Calculated properties

Compound & Case & Functional & Remark & Δ$_{r}$H(298 K) [eV] \\
\hline
reaction NiCp2(g) + 20 H2O(g) → Ni(s) + 10 CO2(g) + 25 H2(g) & - & CCSD(T) with measured sublimation enthalpies & - & 7.02 \\
reaction of W(C$_{6}$H$_{6}$)$_{2}$ gas with 6 O$_{2}$ gas to form solid tungsten, 12 CO(g) and 6 H$_{2}$(g) & - & ωB97M-V with measured sublimation enthalpies & this method missed its lab check & -17.52 \\
reaction 1/2 [Cu(Me-amd)]2(g) + 1/4 O2(g) → Cu(s) + 2/3 HMe-amd(g) + 1/3 CH3NC(CH3)NCO(g) + 1/6 H2O(g) & HMe-amd: N,N'-dimethylacetamidine, Me-amd: N,N'-dimethylacetamidinate & ωB97M-V with measured sublimation enthalpies & this method missed its lab check & -1.26 \\
the reaction 5 TiI4(g) + 30 SiH2Cl2(g) → Ti5Si3(s) + 20 SiCl3I(g) + 16 H2(g) + 7 SiH4(g) & - & ωB97M-V with measured sublimation enthalpies and rev-vdW-DF2's formation energy of the solid & this method missed its lab check & -3.32 \\
reaction Ti(CH3)2Cp2(g) + 5 Al(CH3)3(g) + 17/2 H2(g) → Al3Ti(s) + 2 AlCp(g) + 17 CH4(g) & - & ωB97M-V with measured sublimation enthalpies and rev-vdW-DF2's formation energy of the solid & this method missed its lab check & -8.60 \\
reaction ScCp2Cl(g) + 4 AlH3(N(CH3)3)(g) → Al3Sc(s) + AlCl(g) + 2 CpH(g) + 4 N(CH3)3(g) + 5 H2(g) & - & CCSD(T) with measured sublimation enthalpies and rev-vdW-DF2's formation energy of the solid & - & 3.66 \\
reaction Ti(CH3)2Cp2(g) + 12 H2(g) + 2 SiH4(g) → TiSi2(s) + 12 CH4(g) & - & ωB97M(2) with measured sublimation enthalpies and rev-vdW-DF2's formation energy of the solid & the same calculation in ωB97M-V missed its lab check & -12.47 \\
reaction Al(C2H5)3(g) + NiCp(NO)(g) → NiAl(s) + 5 C2H4(g) + CO(g) + 1/2 N2(g) & - & ωB97M-V with measured sublimation enthalpies and rev-vdW-DF2's formation energy of the solid & this method missed its lab check & -1.70 \\
reaction MoOCl4(g) + 7/3 SiH3CH3(g) → MoSi2(s) + 1/3 SiCl3CH3(g) + CO(g) + 3 H2(g) + CH4(g) + 3 HCl(g) & - & ωB97M-V with measured sublimation enthalpies and rev-vdW-DF2's formation energy of the solid & this method missed its lab check & -2.02 \\
reaction Ir(acac)3(g) + 18 HCOOH(g) → Ir(s) + 33 CO(g) + 39/2 H2(g) + 9 H2O(g) & acac: acetylacetonate & ωB97M-V with measured sublimation enthalpies & this method missed its lab check & 23.15 \\
reaction Cu(hfac)(vtms)(g) + 2 Al(C2H5)3(g) → CuAl2(s) + vtms(g) + 3/5 CHCCHCCF2(g) + 6 C2H4(g) + 2 CO(g) + 1/2 H2(g) + 24/5 HF(g) & hfac: hexafluoroacetylacetonate, vtms: vinyltrimethylsilane, SiC5H12 & ωB97M(2) with measured sublimation enthalpies and rev-vdW-DF2's formation energy of the solid & the same calculation in ωB97M-V missed its lab check & 6.31 \\
reaction Ru(dmpd)2(g) + 7/6 O2(g) → Ru(s) + 11/6 Hdmpd(g) + 7/6 CO2(g) & Hdmpd: 2,4-dimethyl-1,3-pentadiene, dmpd: 2,4-dimethylpentadienyl & ωB97M(2) with measured sublimation enthalpies & the same calculation in ωB97M-V missed its lab check & -5.31 \\